crystal, symmetry, system, method, remark, surface energy [J/m²]
orthorhombic lanthanum nickel zinc silicide (LaNiZnSi), Cmmm, "(100) surface plane, 8.3 Å thick film", r²SCAN, doubtful: it includes the strain energy of another functional's geometry, 1.19